LiCNi3 in Pm-3m, #221 by MACE-MPA-0 (machine-learned potential) => Voigt–Reuss–Hill shear modulus 65.39 GPa, Young's modulus E in the Hill approximation 173.6 GPa, elastic modulus C11 318.9 GPa, elastic modulus C12 91.50 GPa, elastic modulus C44 44.37 GPa, polycrystalline Poisson's ratio ν (Hill average) 0.327
InAlGa2O6 in R3, #146 by MACE-MPA-0 (machine-learned potential) => Voigt–Reuss–Hill shear modulus 83.64 GPa, Young's modulus E in the Hill approximation 217.8 GPa, elastic modulus C11 335.5 GPa, elastic modulus C12 155.0 GPa, elastic modulus C13 103.8 GPa, elastic modulus C33 275.9 GPa
W3RuN4 in P3m1 by PET-OMat-S (machine-learned potential) => Voigt–Reuss–Hill shear modulus 68.35 GPa, Young's modulus E in the Hill approximation 188.8 GPa, elastic modulus C11 324.0 GPa, elastic modulus C12 182.9 GPa, elastic modulus C13 221.8 GPa, elastic modulus C33 610.0 GPa
SnHf2SiO8 in I-4m2, #119 by GGA-PBEsol => Voigt–Reuss–Hill shear modulus 68.29 GPa, Young's modulus E in the Hill approximation 184.7 GPa, elastic modulus C11 329.4 GPa, elastic modulus C13 143.1 GPa, elastic modulus C33 439.6 GPa
InScYN3 in P3m1, #156 by PET-OMAD-S (machine-learned potential) => Voigt–Reuss–Hill shear modulus 98.15 GPa, Young's modulus E in the Hill approximation 248.4 GPa, elastic modulus C11 334.9 GPa, elastic modulus C12 109.6 GPa, elastic modulus C13 93.57 GPa, elastic modulus C33 325.0 GPa
ordered GeS0.5Se1.5 in C2, #5 by GGA-PBE => Voigt–Reuss–Hill shear modulus 11.03 GPa, Young's modulus E in the Hill approximation 26.86 GPa, polycrystalline Poisson's ratio ν (Hill average) 0.217, longitudinal wave speed cL in a polycrystal 2.763 km/s, S-wave velocity of the polycrystalline material 1.660 km/s
MoWSe2Te2 in P-6m2, #187 by LDA => Voigt–Reuss–Hill shear modulus 42.67 GPa, Young's modulus E in the Hill approximation 102.4 GPa, elastic modulus C11 178.4 GPa, elastic modulus C12 39.57 GPa, elastic modulus C13 16.58 GPa
hexagonal NbB2 by PET-MAD-S 1.6 (machine-learned potential) => Voigt–Reuss–Hill shear modulus 161.5 GPa, Young's modulus E in the Hill approximation 381.0 GPa, elastic modulus C11 430.4 GPa, elastic modulus C12 72.88 GPa, elastic modulus C13 127.6 GPa, elastic modulus C33 282.4 GPa [measured: Young's modulus = 637.43 GPa (293 K)]